DFT results

When ZrTiV2S8 [C2/m, monoclinic] is calculated with HSE06+D3(BJ), the calculated energy band gap is 0.00 eV.

When CaYNi2 [P4/mmm, tetragonal] is calculated with r²SCAN (remark: without LO-TO splitting), the maximum zone-center phonon frequency (no LO-TO splitting) is 218 cm-1.

When NaCu2 [Fd-3m, cubic] is calculated with HISS, the lowest ω_opt(Γ) (< 0 if imaginary) is 114.2 cm-1.

We ran HISS on RuCu8 [I4/mmm, tetragonal] (at 3 gigapascals) and found that its average volume per atom is 11.9 Å³/atom.

When BeIn2SiN4 [I-42m] is calculated with WC, the calculated E_g^dir is 1.329 eV.

We ran PET-MAD-S 1.6 (machine-learned potential) on Mo2ZrCN2 [P3m1] (on the lattice of Hf2ZrCN2) (remark: without LO-TO splitting) and found that its maximum zone-center phonon frequency (no LO-TO splitting) is 520 cm-1.

We ran GGA-PBEsol on Cd3ZnTe3S [Pmm2] (+1% uniaxial strain along [001]) and found that its lowest ω_opt(Γ) (< 0 if imaginary) is 29.61 cm-1.

When Fe3PbSb2 [P-6m2, hexagonal] is calculated with BEEF-vdW, the formation enthalpy is 0.21 eV per atom.

When CuSn4 [Ccce, orthorhombic] is calculated with r²SCAN, the average volume per atom is 24.0 Å³/atom.

We ran PET-OMat-S (machine-learned potential) on Mo2Ru3Ni [P3m1, trigonal] (shear strain of +2.25% between the [11-20] and [1-100] directions) and found that its elastic strain energy is 1.748 meV/atom and its τ_shear is 1.804 GPa.

When LaYCo [Immm, orthorhombic] is calculated with r²SCAN, the average volume per atom is 26.1 Å³/atom.

When Sc3InO [Pm-3m, cubic] is calculated with r²SCAN+rVV10, the average volume per atom is 17.3 Å³/atom.

We ran MACE-MPA-0 (machine-learned potential) on Sr2ThAg2S5 [C2/m, monoclinic] and found that its average volume per atom is 25.0 Å³/atom.

When magnesium boronitride (Mg3BN3) [P4/mmm, tetragonal] is calculated with MACE-MPA-0 (machine-learned potential), the Hill shear modulus is 50.18 GPa, the VRH Young's modulus is 127.3 GPa, the elastic modulus C11 is 225.4 GPa, the elastic modulus C12 is -4.18 GPa, the elastic modulus C13 is 47.07 GPa and the elastic modulus C33 is 195.4 GPa.

When LaIrCuZn [R3m] (on the lattice of SrIrCuZn) is calculated with HSE, the calculated energy band gap is 0.00 eV.

When Ca6SnSe2S6 [Fm-3m, cubic] is calculated with PET-OMat-S (machine-learned potential) (remark: without LO-TO splitting), the maximum zone-center phonon frequency (no LO-TO splitting) is 285 cm-1.